Within r2SCAN, Mo2B3(1 3 1) surface (space group #63) (B-terminated, with MoB, B and Mo beneath) is found to have a tensile surface stress τ averaged over in-plane directions of 5.4 N/m.
ErZn12(1 1 0) surface (space group #139) (terminated by a half layer of Zn, with 2 Zn and 2 Zn beneath) was studied in r2SCAN, where its tensile surface stress τ averaged over in-plane directions equals 2.0 N/m.
Within r2SCAN, the (0 0 1) facet of BiInO3 (bismuth indate) (space group #62) (terminated by 2 O, with O beneath) is found to have a tensile surface stress τ averaged over in-plane directions of 0.2 N/m.
Sc2Mg2PdPt2Zn(1 1 2) surface (space group #115) (Sc2Mg2PdPt2Zn-terminated, with Sc2Mg2PdPt2Zn beneath) was studied in r2SCAN, where its tensile surface stress τ averaged over in-plane directions equals 1.6 N/m.
The (11-20) surface of MgHgSeS (space group R3m) (ending in MgHgSeS over MgHgSeS) was studied in r²SCAN+rVV10, where its tensile surface stress τ averaged over in-plane directions equals 0.4 N/m.
Within r2SCAN, the (0 0 1) facet of CaTa2O6 (calcium metatantalate) (space group #12) (terminated by a half layer of Ca, with O beneath) is found to have a tensile surface stress τ averaged over in-plane directions of -0.8 N/m.
The (100) surface of TmCuAs2 (space group P4/nmm) (ending in TmCuAs2 over TmCuAs2) was studied in r2SCAN, where its tensile surface stress τ averaged over in-plane directions equals 0.4 N/m.
Within r2SCAN, the (11-26) surface of CrTi3S6 (space group R-3) (ending in 3 S over CrTi3) is found to have a tensile surface stress τ averaged over in-plane directions of 0.6 N/m.
The (112) surface of β-SrSi2 (space group I41/amd) (ending in Si over Sr) was studied in r2SCAN, where its tensile surface stress τ averaged over in-plane directions equals 1.1 N/m.
The (110) surface of Cu2MnGeS4 (space group Pmn21) (ending in MnS over CuS) was studied in r2SCAN, where its tensile surface stress τ averaged over in-plane directions equals -0.4 N/m.
Within r2SCAN, NiAs-type rhodium monotelluride(10-10) surface (Te-terminated, with 2 Rh beneath) is found to have a tensile surface stress τ averaged over in-plane directions of 1.2 N/m.
Within r2SCAN, the (010) surface of Ag3SeF2 (space group Immm) (ending in Ag3SeF2 over Ag3SeF2) is found to have a tensile surface stress τ averaged over in-plane directions of -0.3 N/m.
Within r2SCAN, the (100) surface of Mo3Pd2N (space group P4132) (ending in Mo over Pd) is found to have a tensile surface stress τ averaged over in-plane directions of 1.7 N/m.
Within r²SCAN+rVV10, KSmS2(0001) surface (space group #166) (terminated by a half layer of K, with S beneath) is found to have a tensile surface stress τ averaged over in-plane directions of -0.2 N/m.
Within r2SCAN, LaPS(1 0 1) surface (space group #62) (La-terminated, with LaS beneath) is found to have a tensile surface stress τ averaged over in-plane directions of 0.8 N/m.
Within r2SCAN, lacunar spinel GaV4S8(1 0 0) surface (space group #216) (terminated by 4 S, with 2 V beneath) is found to have a tensile surface stress τ averaged over in-plane directions of 1.3 N/m.
ZnPt2AuO6(0 1 0) surface (space group #65) (terminated by a half layer of ZnAu, with 2 O beneath) was studied in r2SCAN, where its tensile surface stress τ averaged over in-plane directions equals 1.7 N/m.
delafossite copper scandium oxide(11-20) surface (space group #166) (CuScO2-terminated, with CuScO2 beneath) was studied in r2SCAN, where its tensile surface stress τ averaged over in-plane directions equals 0.1 N/m.
Within r2SCAN, the (110) surface of Mo5As4 (space group I4/m) (ending in As over Mo) is found to have a tensile surface stress τ averaged over in-plane directions of 0.5 N/m.
Within r2SCAN, cubic Laves phase HfFe2(1 0 0) surface (terminated by a half layer of Hf, with 2 Fe beneath) is found to have a tensile surface stress τ averaged over in-plane directions of 1.5 N/m.
Within r2SCAN, Ca3Pd2P4(0 1 0) surface (space group #12) (Ca3Pd2P4-terminated, with Ca3Pd2P4 beneath) is found to have a tensile surface stress τ averaged over in-plane directions of -0.7 N/m.
Nb2RhPt(1 1 2) surface (space group #139) (Nb2RhPt-terminated, with Nb2RhPt beneath) was studied in r2SCAN, where its tensile surface stress τ averaged over in-plane directions equals 2.4 N/m.
YPd2Si2(1 0 1) surface (space group #139) (terminated by a half layer of Y, with Pd beneath) was studied in r2SCAN, where its tensile surface stress τ averaged over in-plane directions equals 0.8 N/m.
Within r2SCAN, the (100) surface of DyPtSb (space group F-43m) (ending in half a plane of Pt over DySb) (remark: 4f levels left out) is found to have a tensile surface stress τ averaged over in-plane directions of 0.2 N/m.